Simulation summary

Mo(110)-(2×1)-O (0.5 ML, threefold hollow sites), reaction [C6H6N]* + HfCl4 → Cl* + [C6H6N]HfCl3* at a full inhibitor layer of aniline (bound by aniline → C6H6N* + ½ H2; 3.9 per nm²), less one molecule per cell,, 10 Pa gas pressure, 1.82 nm² cell; transition-state theory on optB88-vdW//r2SCAN+rVV10 (remark: not checked against measurements; from a constrained structure, not a true saddle; the product can fall back, so it assumes a further step that takes 1 s; the top may be a constrained point on the way into the layer; with estimated vibrations); log10 of the net rate per site in s⁻¹ at 150 °C, ignoring competing reactions -9.9; log10 of the net rate per site in s⁻¹ at 250 °C, ignoring competing reactions -10.6; log10 of the net rate per site in s⁻¹ at 350 °C, ignoring competing reactions -11.0
amorphous HfO2 with 6.7 OH/nm², reaction C6H6O3P* + H* → PhPO3H2 at a full inhibitor layer of phenylphosphonic acid (bound by PhPO3H2 + OH* → PC6H5O3* + H* + H2O; 3.3 per nm²), 1.19 nm² surface unit cell; transition-state theory on optB88-vdW//r2SCAN+rVV10 (remark: r2SCAN+rVV10 missed its lab check on layers' densities and losses; no saddle was found; one patch of a glass that a learned potential made; the loss may only thin the layer; with estimated vibrations); log10 of the net rate per site in s⁻¹ at 150 °C, ignoring competing reactions -30.4; log10 of the net rate per site in s⁻¹ at 250 °C, ignoring competing reactions -21.1; log10 of the net rate per site in s⁻¹ at 350 °C, ignoring competing reactions -14.8; log10 of the net rate per site in s⁻¹ at 450 °C, ignoring competing reactions -10.3
bare W(110) slab, reaction C8H18O3P* + H2 → OctPO3H2 + H* at a full inhibitor layer of octylphosphonic acid (bound by OctPO3H2 → PC8H18O3* + ½ H2; 5.4 per nm²), 10 Pa gas pressure, 1.48 nm² cell; transition-state theory on optB88-vdW//r2SCAN+rVV10 (remark: r2SCAN+rVV10 missed its lab check on layers' densities and losses; the loss may only thin the layer); log10 of the net rate per site in s⁻¹ at 150 °C, ignoring competing reactions -24.8; log10 of the net rate per site in s⁻¹ at 250 °C, ignoring competing reactions -17.5; log10 of the net rate per site in s⁻¹ at 350 °C, ignoring competing reactions -12.5; log10 of the net rate per site in s⁻¹ at 450 °C, ignoring competing reactions -9.0
amorphous SiO2 with 4.1 F per nm², reaction F* + MoOCl4 → MoOFCl4* (bound by one of its O in the place of that F), 1.45 nm² cell, gas at 10 Pa; transition-state theory on r2SCAN+rVV10 (remark: this method missed its lab check on sticking probabilities; one patch of a glass that a learned potential made; the product can fall back, so it assumes a further step that takes 1 s; the slab has a lower form; with estimated vibrations); log10 of the net rate per site in s⁻¹ at 150 °C, ignoring competing reactions -15.6; log10 of the net rate per site in s⁻¹ at 250 °C, ignoring competing reactions -15.3; log10 of the net rate per site in s⁻¹ at 350 °C, ignoring competing reactions -15.1; log10 of the net rate per site in s⁻¹ at 450 °C, ignoring competing reactions -14.9